DFT results

4H-SiC, Li substitutional on Si, 4H polytype, quasi-cubic (k) Si site, neutral, 3 unpaired electrons, 1e20 defects/cm³, averaged over directions
functional: PBEsol (partly with r2SCAN force constants) + T-matrix and Boltzmann transport
remark: the same calculation in r2SCAN missed its lab check; leaves out scattering by the defect's spin or reorientation; the change in the bonds probably reaches beyond the atoms calculated; from a small supercell, whose images affect the defect strongly
lattice thermal conductivity at 300 K (with only the defect's mass change): 354 W/(m K)
lattice thermal conductivity at 300 K (with only the defect's force-constant change): 161 W/(m K)